single-atom B adsorbate on the Rh(211) facet | rev-vdW-DF2 | shortest bond from adsorbate B to surface Rh: 2.03 Å